Ti(CH3)Cl3 adsorbed on C54-TiSi2(111) with Si termination by detailed balance with unit sticking on rev-vdW-DF2 (remark: this method missed its lab check on binding energies; some starts fell apart, so it may be short-lived) -> log10 of the rate constant for desorption in s⁻¹ at 200 °C 7.0, log10 of the rate constant for desorption in s⁻¹ at 300 °C 8.9, log10 of the rate constant for desorption in s⁻¹ at 400 °C 10.1
gas-phase reaction SiCl3(CH2CH2CH3) + B(OH)(OSiH3)2 → SiCl2(CH2CH2CH3)(OB(OSiH3)2) + HCl, second reactant: a molecular model of boron's hydroxyl; surface modeled: silica by PBE0-D3(BJ)//ωB97X-D3(BJ) (remark: not checked against measurements; part of the path wasn't followed, so the barrier may be higher) -> ΔH‡ (298 K, singlet path, vs. separated reactants) 89.1 kJ mol⁻¹